Simulation summary

tetragonal Pd5InAs (palladium indium arsenide) (P4/mmm, #123), -3% (001) biaxial strain by LDA -> DOS within ~0.2 eV of EF 0.160 states/eV per atom